First-principles data

[HSE06] rutile germanium dioxide (space group P42/mnm, tetragonal), Y_Ge defect, charge +1, spin 1, about C2v symmetry, nucleus: Ge with 6 O at 1.79 to 1.94 Å, 1.94 Å from the atom with the most spin, mean of 2 alike (remark: the isotropic part lacks core polarization): a_iso(⁷³Ge) = 3.76 MHz, b(⁷³Ge) (hyperfine tensor with A∥ = a + 2b) = 0.12 MHz
[PBEsol on HSE06 geometries] diamond-cubic germanium, Co_Ge defect, at the measured lattice, charge -1, spin 1, about C3v symmetry, nucleus: Ge with 4 Ge at 2.44 to 2.45 Å, 6.18 Å from the atom with the most spin, mean of 6 alike (remark: a mean over unlike nuclei or directions; sensitive to the k-mesh; the isotropic part lacks core polarization): a_iso(⁷³Ge) = -6.90 MHz, b(⁷³Ge) (hyperfine tensor with A∥ = a + 2b) = -0.41 MHz